DFT results

polar Pca2₁ phase of HfO₂ with 6.25 cat.% La and H on 3.12% of anion sites, zero stress, one Hf₃₀La₂O₆₂H₂ special quasirandom structure (SQS) | r²SCAN+rVV10 | H effective coordination number: 2.8 | average bond length lav of H: 2.086 angstrom
monoclinic (P21/c) ZrO2 with Sc on 6.25% of the cation sites and H on 3.12% of the anion sites, stress-free, one quasi-random Zr30Sc2O62H2 cell | r²SCAN+rVV10 | H effective coordination number: 3.0 | average bond length lav of H: 2.147 angstrom